* Ar-doped Σ9 (221)[1-10] symmetric tilt grain boundary in bcc Mo, solute coverage of one atom per 0.89 nm²: RPBE (remark: the same calculation in r2SCAN missed its lab check) segregation energy from a substitutional site in bulk Mo (negative if bound) (most stable site) -2.58 eV